Simulation summary

HISS run on H_i in a-In-Ga-O (In:Ga = 2:1), Fermi level at the conduction band minimum, against ½H2 (remark: a learned potential made the glass; not checked against measurements) finished: spread (σ) between samples of the formation energy at the lowest-energy site, charge state +1 = 0.19 eV, SD over samples of E_f at the most stable site (q = -1, hydride only at q = -1) = 0.24 eV
HSE06 (relaxed in HSE06) run on missing oxygen atom in a low-density amorphous InGaZnO4 network of 4.75 g/cm³, Fermi level at the conduction band minimum, against ½O2 (remark: a learned potential made the glass; not checked against measurements) finished: spread (σ) between samples of the formation energy at the lowest-energy site, charge state +2 = 0.14 eV, spread (σ) between samples of the formation energy at the lowest-energy site, charge state 0 = 0.11 eV